Simulation summary

According to PBE0-D3(BJ)//ωB97X-D3(BJ), the gas-phase dissociative ionization e⁻ + GaCp3 → GaCp2 + Cp⁺ + 2 e⁻ (remark: not checked against measurements) has a thermochemical threshold energy at 0 K of 10.73 eV.
At the r²SCAN level, a Mo_Al center in rhombohedral LAO (remark: the spin is unsure) shows a unpaired electrons (charge +3) of 0.0, a unpaired electrons (charge +2) of 1, a unpaired electrons (charge +1) of 2, a unpaired electrons (charge 0) of 3, a unpaired electrons (charge -1) of 2 and a local moment on the Mo atom (charge +2, in its PAW sphere) of 0.78 μB.
At the r2SCAN+rVV10 on rev-vdW-DF2 geometries level, an ordered monolayer of the phosphonic acid C10H6F17O3P (R-PO(OH)2 → RPO3H* + H*, R = 1H,1H,2H,2H-perfluorodecyl, H* on a surface anion) on uncovered (110) surface of TiO2 with the rutile structure (2.09 molecules per square nanometre, with 2 in the computational cell) (remark: not checked against measurements; sensitive to the slab's thickness) shows a reaction energy per molecule (from the uncoated surface and the gas, negative if favourable) of -3.75 eV.
According to RPBE//rev-vdW-DF2, the reaction SiH3Cl* → SiH2Cl* + H* on Si-terminated PtSi(011) (axes b < a < c) precovered with 4.4 PF3 per nm² (1.58 nm² cell) (remark: the layer has a lower arrangement that the search missed; counts from the reactant's rearranged layer; the search may have missed a lower arrangement of the layer; any barrier to entering the layer is left out) has an energy of the transition state relative to the gas-phase reactant of 0.55 eV.
At the r2SCAN ΔSCF on r2SCAN+rVV10 geometries level, a surface Hf atom (bonded to 6 O, and to N of the adsorbate; 1.0 Å below the adsorbate-free surface's top heavy atom; one of 2 alike) beside intact adsorbed SiH(NMe2)3 on pristine monoclinic HfO2(-111) (θ = 0.76 nm⁻²) (remark: its lab check passed, but had no case like this; its calibration, in a metal, may not carry over; less sure for a transition metal in a compound) shows a core-level Hf 4f7/2 binding energy (from the vacuum level of the adsorbate-free surface, calibrated to one measured line) of 21.61 eV.
According to rev-vdW-DF2//r2SCAN+rVV10, the reaction N-GaMe2* + N → N-GaMe(CH2)* + NH (hydrogen abstraction by a radical; following N-H* + GaMe3 → N-GaMe2* + CH4; the grafted Ga is bonded to one N and one NH2 of the surface) on GaN(10-10) passivated with one NH2 group per top-layer Ga and one H atom per top-layer N (computational cell spanning 0.99 nm^2) (remark: not checked against measurements) has a reaction energy (from the separated reactants to the separated products) of 0.75 eV, a reaction energy (from the separated reactants to the adsorbed products, before desorption) of 0.53 eV and a desorption energy of the gaseous product of 0.22 eV.
At the r2SCAN+rVV10//rev-vdW-DF2 level, the reaction Ni(tmeda)Cl2* → Ni(CH3N(CH2)CH2CH2N(CH3)CH3)Cl2* + H* on Al/Ni-terminated NiAl(110) precovered with 21.9 Ni per nm² (1.64 nm² cell, tmeda: tetramethylethylenediamine) (remark: the same calculation in rev-vdW-DF2 missed its lab check on clean surfaces' barriers; may include the slab's own magnetism; the program warned about an electronic state; may be bound too weakly, as this method favours another spin) shows an energy of the transition state relative to the gas-phase reactant of -1.58 eV and an energy of the transition state less that on the clean surface, both relative to the gas of -1.44 eV.
At the r2SCAN ΔSCF on r2SCAN+rVV10 geometries level, a Ga atom (in C4H10Ga; bonded to 2 C, and to 2 O of the surface) of the adsorbed product of the step O-H* + GaEt3 → O-GaEt2* + C2H6 on bixbyite (Ia-3) In2O3 with a hydroxylated (111) face carrying bridging OH at an areal density of 3.4 nm⁻² (θ = 0.56 nm⁻²) (remark: not checked against measurements; the product may have lower forms) shows a core-level Ga 2p3/2 binding-energy shift (relative to Ga bonded to 3 C in gaseous GaEt3) of -1.85 eV, an initial-state part of the Ga 2p3/2 shift (relative to Ga bonded to 3 C in gaseous GaEt3) of -0.97 eV and a final-state (screening) part of the Ga 2p3/2 shift (relative to Ga bonded to 3 C in gaseous GaEt3) of -0.88 eV.
According to r²SCAN, a Ga atom (bonded to 4 O; 3.91 Å from the defect) at interstitial H (charge -1; as a hydroxyl; nearest metals In at 2.4 Å, Ga at 2.5 Å, Ga at 2.7 Å, In at 2.8 Å and In at 2.8 Å) in amorphous InGaZnO_x (In/Ga/Zn molar ratio 1/4/1) (remark: not checked against measurements; a learned potential made the glass; metals trap two of the electrons, and in HSE06 such forms are almost never as stable as charge +1; includes a lasting rearrangement of the glass; without the cell's charged background, about 0.2 eV higher per unit of positive charge; with the core hole its sign may differ) has an initial-state Ga 1s binding-energy shift (relative to its element's mean in the defect-free film) of -0.02 eV and an initial-state Ga 1s binding-energy shift (relative to the same atom without the defect) of -0.01 eV.
According to HISS, an O_i center in monoclinic zirconium dioxide (total magnetization (μB): 0 for q = 0, 1 for q = -1) (remark: a lower electronic state was found; one charge is never the lowest (negative U); one vibration describes it poorly; such values missed their lab check) has a Huang Rhys factor (charge 0, from the geometry of charge -1) of 80, an effective phonon energy (charge 0, along the 0/-1 configuration coordinate) of 42 meV and an effective phonon energy (charge -1, along the 0/-1 configuration coordinate) of 30 meV.
At the ωB97M-V/C-PCM//B3LYP-D4 level, the aqueous oxidation of the Ge-Ge bond of GeH2(OH)-GeH3 (a cluster model of germanium) by ClO⁻ (3 further explicit waters, etchant at 1 mol/L, multistep oxidation) (remark: this method missed its lab check; the change with temperature is unreliable; only the oxidant's O transfer was searched, and its Cl transfer may be much faster; ωB97M-V's barriers for Ge and SiGe are far above those from measured etch rates) shows a log10 of the Eyring rate per bond in s⁻¹ (80 °C, 1 mol/L of etchant) of -1.1.
According to HSE06 on r2SCAN geometries, an extra Rh atom in amorphous Zr2Al2O7 (charge -1, Fermi level at mid-gap, mean over cells' lowest sites) (remark: not checked against measurements; a learned potential made the glass) has a solution energy (against a free Rh atom) of -0.80 eV.
According to TASK, an Al vacancy near the interface of SiO2 on the polar faces of Al0.25Ga0.75N (5.9 Å into the Al0.25Ga0.75N from interface 1, the metal face, (0001), of Al0.25Ga0.75N against SiO2, site bonded to 4 N) (remark: one site in one model; a metastable level in HSE06; a broken-symmetry spin state; the same calculation in HSE06 missed its lab check) has a transition level above valence band of Al0.25Ga0.75N (+1/0) of 0.08 eV.
According to r2SCAN+rVV10//rev-vdW-DF2, the reaction MoHCp(CO)3* → MoH(cyclo[CCHCHCHCH])(CO)3* + H* on Mo(110) precovered with 11.4 O per nm² (periodic surface cell of 1.75 square nanometres) (remark: the same calculation in rev-vdW-DF2 missed its lab check on clean surfaces' barriers; the layer has a lower arrangement that the search missed; the barrier may be far too high, as the path may not begin at the reactant's lowest pose) has an energy of the transition state relative to the gas-phase reactant of -0.89 eV.
At the LAK on r2SCAN geometries level, an O atom (neighbours Ga at 1.75 Å (which has 3 O), Ga at 1.81 Å (4 O); 2.66 Å from the defect) at an O vacancy (charge +2; the missing O was bonded to 3 Ga; nearest metals Ga at 2.4 Å, Ga at 2.5 Å, Ga at 2.7 Å, Ga at 3.1 Å and Ga at 3.7 Å) in amorphous Ga2O3 (a-Ga2O3) (remark: such values missed their lab check; a learned potential made the glass; includes a lasting rearrangement of the glass; the sign means little, as η is near 1) shows a quadrupole coupling C_Q of ¹⁷O of 4.61 MHz and a field-gradient asymmetry η of 0.90.
At the LAK level, the Hf site occupied by Si in a stack of amorphous HfO2 between two TiN(001) contacts (in a-HfO2, 3.1 Å from the outermost electrode plane of interface 1, 1N+5O coordination, 8.6×10¹³ cm⁻²) (remark: one site in one model; the defect moves or rebonds away from this site; includes a wider rearrangement of the stack; only its sign was checked against measurements) shows a shift of the electron barrier (positive if the effective work function rises) of -0.11 eV.
At the ωB97M-V//ωB97X-D3(BJ) level, gas-phase abstraction from Zn(CH3)2 by NH2 to form Zn(CH2)(CH3) and NH3 (remark: this method missed its lab check on activation energies) shows an activation enthalpy at 298 K (from separated reactants, doublet path) of 32.3 kJ/mol.
At the r²SCAN level, the (40-43) twin grain boundary in WC-structure TaN (remark: not checked against measurements; a lower structure may exist; the cut leaves faces that lie above the crystal's plain ones) shows a work of separation of 4.02 J/m².
At the r2SCAN+rVV10 level, the etch step (*Ge)2(*GeF)GeF + MeOH(g) → (*Ge)2(*GeF)Ge(OCH3) + HF(g) (MeOH replacing F) on F-terminated Ge(100)-(2×1) (one F per dimer atom) (lateral cell size: 1.28 nm²) (remark: so low a frequency is only rough) shows a lower bound on the transition state's imaginary frequency of 144 cm-1.
According to r²SCAN, a Ga atom (bonded to 4 O; 3.87 Å from the defect) at interstitial H (charge -1; as a hydroxyl; nearest metals Zn at 2.6 Å, Ga at 2.6 Å, Zn at 2.7 Å, Zn at 2.8 Å and Ga at 2.9 Å) in amorphous Ga-Zn oxide (Ga:Zn = 1:1) (remark: not checked against measurements; a learned potential made the glass; metals trap two of the electrons; without the cell's charged background, about 0.2 eV higher per unit of positive charge; with the core hole its sign may differ) has an initial-state Ga 1s binding-energy shift (relative to its element's mean in the defect-free film) of 0.05 eV and an initial-state Ga 1s binding-energy shift (relative to the same atom without the defect) of -0.01 eV.
At the LAK on r2SCAN geometries level, a Ga atom (bonded to 4 O; to 5 O without the defect; 2.53 Å from the defect) at an O vacancy (charge 0; the missing O was bonded to 2 Ga and 2 Zn; nearest metals Zn at 1.6 Å, Zn at 1.6 Å, Ga at 1.9 Å, Ga at 2.5 Å and Ga at 3.5 Å) in amorphous Ga-Zn-O with Ga:Zn = 2:1 (remark: such values missed their lab check; a learned potential made the glass) shows a quadrupole coupling C_Q of ⁷¹Ga of 23.7 MHz.
According to PBEsol, the band of the symmetric Si-Cl stretch of Cl bonded to Si (one mode per cell) at the reacting site after the step O-SiMe3* + Si2Cl6 → O-Si(SiCl3)Cl2* + SiMe3Cl (earlier: SiMe3(NMe2) binds at O-H and loses NMe2 as HNMe2; SiCl3 = trichlorosilyl) on (101)-oriented alpha-cristobalite SiO2 with 4.9 Q3 Si-OH surface sites per nm² (slab model with a cell area of 1.6 nm²) (remark: such values missed their lab check in r2SCAN+rVV10; the product may have lower forms; less sure, as it couples to atoms that were held) has a harmonic wavenumber of 461 cm-1.
According to harmonic transition-state theory on rev-vdW-DF2, the reaction Ru(cymene)(chd)* → Ru(chd)* + cymene* on Ru(0001) precovered with 3.8 NH per nm² (1.59 nm² cell, chd: 1,3-cyclohexadiene, cymene: p-cymene) (remark: this method missed its lab check on clean surfaces' barriers; any barrier to entering the layer is left out; DFT didn't follow the whole path; the saddle is mainly another motion than the bond's breaking; may be too fast, as any rise to the separated fragments isn't counted) has a log10 of the reaction probability per collision from the gas (300 °C, if the layer doesn't block it) of -4.5.
According to r2SCAN+rVV10, the reaction Si-O + H2S → Si-SH + H-O of one molecule with one Si-O bond in organosilicate glass (SiCOH) with CH2 as a quarter of its bridges (modelled as Si32C16O48H32) (at one 1.62 Å bond picked for a low product, with the attacked Si bonded to 4 O, and the leaving O to 2 Si at an angle of 131° to the bond, at the transition state) (remark: the glass is a bond-switching model) has a Bader charge of the attacked Si of 3.18 e, a Bader charge of the leaving O of -1.55 e, a Bader charge of the molecule's S of -0.54 e and a Bader charge of the transferred H of 0.64 e.
At the r2SCAN on HSE06 geometries level, the (Hf_Al–Mg_Al) defect complex in θ-aluminum oxide (charge -1, spin 1/2, on the Al site with 6 O at a mean 1.93 Å and the Al site with 6 O at a mean 1.93 Å, about C1 symmetry, nucleus: Al with 4 O at 1.75 to 1.79 Å, 3.0 Å from the atom with the most spin) (remark: the isotropic part lacks core polarization) shows an isotropic ²⁷Al hyperfine coupling a of 20.0 MHz and an axial ²⁷Al hyperfine coupling b (A∥ = a + 2b) of 6.14 MHz.
According to r2SCAN+rVV10, bilayer CdCl2 stacked AbC AcB with one layer rotated in plane by 180° (stacking notation starts at the bottom, capitals mark anions) has an interlayer spacing between the facing atomic planes of 2.977 Å, an interlayer shear mode of rigid layers of 16.8 cm-1 and an interlayer breathing mode of rigid layers of 32.0 cm-1.
According to B2GP-PLYP-D3(BJ)//ωB97X-D3(BJ), PdF(acac)(g) → PdF(g) + acac(g) (acac: acetylacetonato) (remark: not checked against measurements) has a bond dissociation energy at 0 K of 2.86 eV.
According to r²SCAN, an O atom (bonded to 2 In and 2 Zn; 3.61 Å from the defect) at an O vacancy (charge 0; the missing O was bonded to 3 In; nearest metals In at 1.7 Å, In at 2.3 Å, In at 2.5 Å, In at 3.0 Å and In at 3.2 Å) in amorphous In-Zn-O with In:Zn = 2:1 (remark: not checked against measurements; a learned potential made the glass; the structure isn't a minimum in HSE06; with the core hole its sign may differ) has an initial-state O 1s binding-energy shift (relative to its element's mean in the defect-free film) of 0.53 eV and an initial-state O 1s binding-energy shift (relative to the same atom without the defect) of -0.10 eV.
According to r²SCAN, MgZnO2 (Pmc21) with Hf on 3.12% of the Mg sites (6.6×10²⁰ cm⁻³) (ordered alloy, periodic array of neutral dopants, at the undoped r2SCAN lattice, no spin-orbit coupling) (remark: not checked against measurements) has a shift of the valence band edge on doping (aligned at the host's cores) of -0.013 eV, a spectral weight kept by the valence band edge of 90 %, a share of the valence band edge on Hf of 0.0 %, a shift of the conduction band edge on doping (aligned at the host's cores) of -0.094 eV, a spectral weight kept by the conduction band edge of 99 % and a share of the conduction band edge on Hf of 1.3 %.
According to r2SCAN with HSE06 band edges, interstitial Fe in InAlP2 [P-4m2] (remark: a lower state may be missing; less sure for a partly filled d or f shell) has a transition level above valence band (+2/+1) of 0.66 eV, a transition level below conduction band (+2/+1) of 1.60 eV, a transition level above valence band (+1/0) of 1.55 eV and a transition level below conduction band (+1/0) of 0.71 eV.
According to r2SCAN+rVV10 + SOC, B_ad on free-standing ML 2H-MoSe2 (remark: the same atoms are lower as another defect; such values missed their lab check) has a transition level above valence band (+2/+1) of -0.67 eV, a transition level below conduction band (+2/+1) of 2.13 eV, a transition level relative to the vacuum level (+2/+1) of -6.15 eV, a transition level above valence band (+1/0) of 0.66 eV, a transition level below conduction band (+1/0) of 0.80 eV and a transition level relative to the vacuum level (+1/0) of -4.82 eV.
According to transition-state theory on rev-vdW-DF2 with r2SCAN+rVV10's prefactor, a single In adatom on monolayer MoTe2 (remark: the same calculation in r2SCAN+rVV10 missed its lab check on barriers; the program warned about an electronic state) has a rate per path of hopping in the easiest direction (25 °C) of 5.6e+10 s⁻¹.